r2SCAN+rVV10 gives Ge₂MoO₇ (P2₁) a cell volume per atom of 12.9 Å^3/atom.
DFT (r2SCAN) predicts that InRuO₃ (R32) has a cell volume per atom of 11.6 Å^3/atom.
DFT (r2SCAN) gives Cu₂Fe₃S₃ (I4̄m2) a cell volume per atom of 15.2 Å^3/atom.
r2SCAN+rVV10 predicts that CuWF8 (P21) has a cell volume per atom of 13.8 Å^3/atom.
DFT (r2SCAN) predicts that MnAu (P4/mmm) has a cell volume per atom of 16.4 Å^3/atom.
r2SCAN+rVV10 predicts that ZnSnS (P3̄m1) has a cell volume per atom of 25.3 Å^3/atom.
r2SCAN+rVV10 gives MgSc₂TaS₆ (I4̄m2) (spin polarization neglected) a cell volume per atom of 21.1 Å^3/atom.
r2SCAN+U gives Ca₂VWO₆ (P2₁/c) a cell volume per atom of 11.6 Å^3/atom.
DFT (r2SCAN) gives YRhZnSi (I4/mmm) a cell volume per atom of 18.5 Å^3/atom.
r2SCAN+rVV10 predicts that ZnNi3S4 (Cmc21) has a cell volume per atom of 15.2 Å^3/atom.
r2SCAN+rVV10 predicts that Sn₂GeO₄ (P2₁/c) has a cell volume per atom of 14.6 Å^3/atom.
r2SCAN+U gives Ga₂MoO₆ (P1̄) a cell volume per atom of 10.8 Å^3/atom.
r2SCAN+U gives YNiCoO₄ (P1̄) a cell volume per atom of 10.9 Å^3/atom.
DFT (r2SCAN) gives Cu₃TaO₄ (R3̄) a cell volume per atom of 12.5 Å^3/atom.
r2SCAN+U+rVV10 gives AgVNO₅ (Cmmm) a cell volume per atom of 15.3 Å^3/atom.
DFT (r2SCAN) gives Au5Ge3F (P1) a cell volume per atom of 19.0 Å^3/atom.